Compound & Symmetry & System & measured & Functional & Remark & Result \\
\hline
tetragonal Na$_5$Nd$_4$Ge$_4$O$_{16}$F & I-4 & - & - & r2SCAN+rVV10 & - & volume 13.6 Å³ per atom \\
Mg8Ga & I4/mmm & - & - & DFT-r2SCAN & - & r2SCAN resistivity of a square wire of width 8 nm at 300 K, including any spin-orbit correction 18.6 μΩ-cm; τ$_{Drude}$ (300 K, r2SCAN, SOC-corrected where applicable) 17.0 fs; phonon-limited resistivity at 77 K from the Ziman formula (r2SCAN, including any spin-orbit correction) 1.00 μΩ-cm; r²SCAN intraband plasma frequency with spin-orbit coupling correction, if any 6.67 eV; relative increase in electron-phonon resistivity with temperature at 300 K in r²SCAN (spin-orbit correction included, if any) 0.366 % per K; ρ$_{max}$/ρ$_{min}$ over crystal directions 1.17 \\
MnTi3Se6 & R-3 & - & - & DFT-r2SCAN & - & largest local moment 4.19 μ_B; J$_s$ 0.17 T; E(lowest non-FM order) − E(FM) 36 meV per magnetic atom \\
sphalerite ZnTe & - & temperature: 900, bands: hse06, carriers: electrons, doping: 19 & - & strained cells' levels (r2SCAN, without spin-orbit coupling) & - & conduction-band deformation potential 7.5 eV \\
tetragonal Mn$_7$SnN$_2$ & P4/mmm & - & - & DFT-r2SCAN & - & bulk modulus B$_0$ 103 GPa \\
tetragonal TmTaOs$_2$ & P4/mmm & - & - & DFT-r2SCAN & - & width of the hyperbolic energy window 0.00 eV; chroma C* 4; color coordinate L* 78.1; a* 2; CIELAB b* -4; minimum plasma frequency over polarization directions 3.44 eV \\
Au2HgIn2Sn & R3m & (0001) surface & - & DFT-r2SCAN & - & E$_{surf}$ 0.53 J/m2 \\
orthorhombic Ca$_2$Ga$_2$O$_5$ & Ima2 & - & - & DFT-r2SCAN & - & volume 12.1 Å³ per atom \\
GdPd2O4 & I41/a & - & - & DFT-r2SCAN & the magnetic order is undecided & largest local moment 6.88 μ_B; J$_s$ 0.00 T; magnitude of the spin polarization at the Fermi level 0.00 %; E(lowest non-FM order) − E(FM) -1 meV per magnetic atom \\
orthorhombic Nb$_5$B$_6$ & Cmmm & - & - & DFT-r2SCAN & - & shear modulus μ 214 GPa; Young's modulus E 511 GPa \\
cubic TiMoTc$_2$ & Fm-3m & - & - & DFT-r2SCAN & - & phonon-limited resistivity at 300 K along the most conductive direction (r2SCAN, with any spin-orbit correction) 10.80 μΩ-cm \\
chalcopyrite CdGeP$_2$ & I-42d & - & thermal conductivity = 0.11 W/(cm K), or 11 W/(m K) (polycrystal, 298.2 K, n-type, stoichiometric), thermal conductivity = 11 W/(m K) (chalcopyrite, 300 K) & DFT-r2SCAN & - & a-axis lattice thermal conductivity at 300 K (r2SCAN, phonon BTE) 14.11 W m-1 K-1; r2SCAN lattice thermal conductivity κ$_L$ in the b direction at 300 K from the phonon Boltzmann equation 14.11 W m-1 K-1; lattice thermal conductivity κ$_L$ in the c direction at 300 K from the phonon BTE with the r2SCAN functional 14.09 W m-1 K-1; Λ at κ$_{cum}$/κ$_L$ = 0.5 (r2SCAN phonon BTE, 300 K) 336.9 nm; average lattice thermal conductivity κ$_L$ at 300 K without isotope scattering (Boltzmann transport equation, r2SCAN) 14.60 W m-1 K-1; r2SCAN BTE 4ph share of heat-carrying phonon scattering at T = 300 K 11.0 % \\
tetragonal BaPd$_8$As$_4$ & I4/m & - & - & DFT-r2SCAN & - & intermediate principal plasma energy normalized to the largest 1; solar absorption efficiency of a flat surface 41 %; visible light transmittance of a film 10 nm thick 36 %; Q$_{LSP}$ (−ε′/ε″) at 633 nm 0.46; optical reflectivity at a wavelength of 633 nm 59 %; reflectance difference between polarizations at 633 nm 2 points \\
orthorhombic MgIn$_2$O$_4$ & Imma & (110) facet & - & r2SCAN+rVV10 & may be polar & E$_{surf}$ 1.99 J/m2 \\
Ti(CO3)2 & P21/c & - & - & DFT-HSE06 & - & theoretical minimum direct band gap 3.47 eV; mass per unit volume 2.50 g/cm3; formation energy ΔE$_{cp}$ relative to the most competing phases 38 meV/atom \\
Hg2GeSiAs4 & I-4 & (121) surface & - & DFT-PBEsol & - & E$_{surf}$ 0.54 J/m2 \\